[r2SCAN+rVV10] Au4Zn3Bi2 (I4/mmm): mass density = 13.58 g/cm³, energy above the convex hull of competing phases = 68 meV per atom, atomization energy per atom = 2.91 eV per atom, N(EF) = 0.24 per eV per atom
[DFT (r2SCAN)] Sr3W2O9 (C2/c): mass density = 7.10 g/cm³, atomization energy per atom = 6.27 eV per atom
[r2SCAN+rVV10] TlRu3Te3 (P63/m): mass density = 8.83 g/cm³, atomization energy per atom = 4.35 eV per atom, N(EF) = 0.79 per eV per atom
[r2SCAN+rVV10] Zr6RuTe2 (P-62m): mass density = 7.76 g/cm³, energy above the convex hull of competing phases = 2 meV per atom, atomization energy per atom = 5.97 eV per atom, N(EF) = 0.66 per eV per atom
[DFT (r2SCAN)] LiCaHg2 (Fm-3m): mass density = 8.07 g/cm³, energy above the convex hull of competing phases = 41 meV per atom, atomization energy per atom = 1.60 eV per atom, N(EF) = 0.56 per eV per atom
[r2SCAN+rVV10] InGa2Se2S (Cm): mass density = 4.88 g/cm³, energy above the convex hull of competing phases = 22 meV per atom, atomization energy per atom = 3.55 eV per atom
[r2SCAN+rVV10] MgAl2Te4 (I-4): mass density = 4.34 g/cm³, atomization energy per atom = 3.45 eV per atom
[DFT (r2SCAN)] K3CdGa8 (I-4m2): mass density = 4.38 g/cm³, energy above the convex hull of competing phases = 34 meV per atom, atomization energy per atom = 2.38 eV per atom, N(EF) = 0.28 per eV per atom
[r2SCAN+D4] CuHgAlBr6 (C2): mass density = 4.62 g/cm³
[DFT (r2SCAN)] Na5NbO5 (C2/c): mass density = 3.13 g/cm³, energy above the convex hull of competing phases = -3 meV per atom, atomization energy per atom = 4.51 eV per atom
[r2SCAN+rVV10] AgGaSiTe4 (I-4): mass density = 5.48 g/cm³, energy above the convex hull of competing phases = 11 meV per atom, atomization energy per atom = 3.21 eV per atom
[DFT (r2SCAN)] HgZn4Cl6 (P-4m2): mass density = 3.96 g/cm³, energy above the convex hull of competing phases = 84 meV per atom, atomization energy per atom = 2.33 eV per atom, N(EF) = 0.08 per eV per atom